[DFT-HSE06] KLiMgO₂(110) (#12), 9.5 Å slab: calculated bandgap energy = 3.18 eV
[r²SCAN+SOC] LaPd₆Te₂(100) (#107), 8.2 Å slab: density of electronic states g(E) within roughly 0.2 eV on either side of the Fermi level = 0.550 states/eV per atom
[DFT-PBEsol] Sr3Mg4La (P4/mmm), Ca substituting for Sr (8-fold site), 1 in 12: substitution energy E_sub = -0.01 eV
[DFT-HSE06] CaSr₅Zn₆(010) (#65), 8.0 Å slab (remark: doubtful: it includes the strain energy of another functional's geometry): E_surf = 0.57 J m⁻²
[AK13] CsKCa2Sb2 (P4mm) (remark: doubtful): hole eff. mass (directional harmonic avg.) = 1.992 mₑ
[DFT-r2SCAN] As₃CuO₈ (#12): a-axis lattice constant = 8.058 Å, unit-cell edge length b = 5.256 Å, length of lattice vector c = 7.550 Å
[r²SCAN+rVV10] RbLiBr2 (Immm), (001) surface, 7.7 Å film: conduction band minimum below the vacuum level = 1.90 eV
[DFT-r2SCAN] HfZr2TiN4 (C2/m), neutral Hf vacancy, 32-atom cell: density of electronic states g(E) within roughly 0.4 eV on either side of the Fermi level = 0.276 states/eV per atom
[DFT-PBEsol] BC₃K₂N₃ (#43), O(N) center (5-fold site), on 1 of 12 sublattice sites: substitution energy E_sub = -0.69 eV
[BEEF-vdW] Ga₆NZr₁₀(101̄1) (#162), 8.7 Å slab (remark: doubtful: it includes the strain energy of another functional's geometry): E_surf = 1.80 J m⁻²
[HSE06@PBE] GaAlN2 (Cm), (010) surface, 7.9 Å film: calculated lowest direct band-gap energy E_dir = 3.467 eV
[HSE03] C₂TiV₂(112̄0) (#166), 10.3 Å slab: electron work function = 3.35 eV
[DFT-r2SCAN] As₄O₄Se₃ (#38): volume = 16.7 Å^3/atom
[BEEF-vdW] Ga₂RhSr₆ (#157), neutral Va(Sr) center (11-fold site), vs. pure elements, 27 atoms/cell (remark: doubtful: it includes the strain energy of another functional's geometry): E_form = 1.21 eV
[DFT-PBEsol] CoHf₂NiSi₂ (#160): density of electronic states g(E) within roughly 0.4 eV on either side of the Fermi level = 1.025 states/eV per atom, spin polarization near the Fermi level = -9.09 %, largest atomic spin magnetic moment = 0.282 Bohr magnetons
[r²SCAN+SOC] In3Ga3PAs5 (Cm), Si substituting for Ga (site 2 of 3), 1 in 9 (remark: doubtful: it includes the strain energy of another functional's geometry): substitution energy E_sub = 1.32 eV
[DFT-r2SCAN] In3Ga3P2Sb4 (Cm), Sn substituting for In (site 1 of 3), 1 in 9: density of electronic states g(E) within roughly 0.4 eV on either side of the Fermi level = 0.117 states/eV per atom
[PBE0] ordered InP₀.₆₂₅Sb₀.₃₇₅ (#8), neutral Sb(P) center (site 1 of 5), cell size N_atoms = 32: calculated max. energy gap near E_F = 0.645 eV, calculated HOMO-LUMO gap = 0.645 eV
[DFT-PBEsol] YbRu2Si2 (I4/mmm), (100) surface, 8.3 Å film: E_surf = 2.28 J m⁻²
[DFT-r2SCAN] N₂VZr₂(110) (#12), 16.4 Å slab: calculated bandgap energy = 0.00 eV
[PET-MAD-S 1.6 (machine-learned potential)] Bi2Pd (Fm-3m), neutral Bi vacancy, 24-atom cell, Pd-rich: E_form = 0.48 eV
[DFT-HSE06] CuPtZr₄(100) (#97), 6.6 Å slab: electron work function = 3.28 eV
[HISS] NiSi (#59): density of electronic states g(E) within roughly 0.4 eV on either side of the Fermi level = 0.187 states/eV per atom
[DFT-r2SCAN] ordered Ga₁.₅Al₁.₅N₂As (#156): density of electronic states g(E) within roughly 0.4 eV on either side of the Fermi level = 0.090 states/eV per atom
[MACE-MPA-0 (machine-learned potential)] BaAu2GaSi (P4/nmm): single-crystal elastic constant C44 = 37.48 GPa, isotropic Poisson ratio (VRH) = 0.315, longitudinal sound velocity v_l (polycrystalline) = 3.408 km s⁻¹, polycrystalline shear wave velocity = 1.772 km s⁻¹, Debye characteristic temperature from elastic data = 208.4 K
[MACE-MPA-0 (machine-learned potential)] HfTiTaPd (P4mm), (110) surface, 9.1 Å film: E_surf = 1.72 J m⁻²
[PET-OMat-S (machine-learned potential)] Pd₄Ti₄Zn (#139): bulk modulus K = 134 GPa
[DFT-HSE06] ordered In₀.₅Ga₀.₅As₀.₂₅Sb₀.₇₅(112̄0) (#156), 11.0 Å slab: conduction band minimum below the vacuum level = 3.85 eV
[DFT-PBEsol] MgLa2CBi (P4/mmm), In substituting for Mg, 1 in 6: substitution energy E_sub = 0.50 eV
[rVV10] S₂Se₄Sn₂Zr (#8) (remark: without LO-TO splitting): top zone-centre optical mode = 290 cm⁻¹
[DFT-HSE06] K2Pt (Fm-3m), (111) surface, 8.6 Å film: conduction band minimum below the vacuum level = 1.34 eV
[DFT-r2SCAN] cubic Ge₂In₂O₇, Sr(In) center, on 1 of 8 sublattice sites: a-axis lattice constant = 9.799 Å, average bond length at the dopant site (2 nearest neighbors) = 2.362 Å, per-atom volume change ΔV/V_0 = 1.884 %